Computed values

splitting of a free SnHI molecule into neutral SnH and I fragments / r²SCAN-D4//ωB97X-D3(BJ) (remark: not checked against measurements) / dissociation energy at 0 K: 2.73 eV
gas-phase dissociation BCl3(PMe3) → BCl3 + PMe3 / ωB97M-V//ωB97X-D3(BJ) (remark: not checked against measurements) / dissociation energy at 0 K: 1.25 eV
splitting of a free MoO2HCl molecule into neutral MoO2H and Cl fragments / CCSD(T)//ωB97X-D3(BJ) (remark: not checked against measurements; some of this molecule's thresholds have a large triples correction) / dissociation energy at 0 K: 4.51 eV
gas-phase dissociation SnH3(NMe2) → SnH3 + NMe2 / ωB97M-V//ωB97X-D3(BJ) (remark: not checked against measurements) / dissociation energy at 0 K: 2.51 eV
gas-phase dissociation Nb(O)Me → NbMe + O / CCSD(T)//ωB97X-D3(BJ) (remark: not checked against measurements; some of this molecule's thresholds have a large triples correction) / dissociation energy at 0 K: 7.76 eV
splitting of a free AsO2(OH) molecule into neutral AsO(OH) and O fragments / PBE0-D3(BJ)//ωB97X-D3(BJ) (remark: not checked against measurements) / dissociation energy at 0 K: 2.81 eV
gas-phase dissociation Zr(NH2)(NMe2) → Zr(NMe2) + NH2 / CCSD(T)//ωB97X-D3(BJ) (remark: not checked against measurements; a ground state's spin is unsure) / dissociation energy at 0 K: 4.20 eV
gas-phase dissociation HfCl4(NCMe) → HfCl3(NCMe) + Cl, NCMe: acetonitrile / r²SCAN-D4//ωB97X-D3(BJ) (remark: not checked against measurements) / dissociation energy at 0 K: 4.48 eV
reaction SiF2(NCO)(g) → SiF2(g) + NCO(g) / B2GP-PLYP-D3(BJ)//ωB97X-D3(BJ) (remark: not checked against measurements) / dissociation energy at 0 K: 3.13 eV
reaction SnH2(SiH3)(g) → SnH2(g) + SiH3(g) / r²SCAN-D4//ωB97X-D3(BJ) (remark: not checked against measurements) / dissociation energy at 0 K: 1.78 eV
the gas-phase dissociation SnH3(NCO) → SnH3 + NCO / ωB97M-V//ωB97X-D3(BJ) (remark: not checked against measurements) / dissociation energy at 0 K: 3.87 eV
CHF=CH → C2H2 + F (gas phase), parent molecule: 2-fluorovinyl radical / CCSD(T)//ωB97X-D3(BJ) (remark: not checked against measurements) / dissociation energy at 0 K: 1.87 eV
gas-phase dissociation SiMe2(iBu) → SiMe2 + iBu / PBE0-D3(BJ)//ωB97X-D3(BJ) (remark: not checked against measurements) / dissociation energy at 0 K: 2.69 eV
splitting of a free Si2H5 molecule into neutral SiH3SiH and H fragments / B2GP-PLYP-D3(BJ)//ωB97X-D3(BJ) (remark: not checked against measurements) / dissociation energy at 0 K: 3.04 eV
gas-phase dissociation Ga(O)Me → GaMe + O / CCSD(T)//ωB97X-D3(BJ) (remark: not checked against measurements) / dissociation energy at 0 K: 4.45 eV
gas-phase dissociation GaCl2(OMe) → GaCl2 + OCH3 / r²SCAN-D4//ωB97X-D3(BJ) (remark: not checked against measurements) / dissociation energy at 0 K: 3.40 eV